First-principles data

* Rh2O3(II)-type Fe2O3 [Pbcn], +1% uniaxial strain along [100], other dimensions held: rigid-ion Morse (force field) E(ε) − E(0) 1.111 meV atom⁻¹, uniaxial stress (+ tensile, − compressive) 3.742 GPa
* Hf3VS2Se6 [P3m1]: SOGGA11 (remark: doubtful: it includes the strain energy of another functional's geometry) formation enthalpy -1.20 eV per atom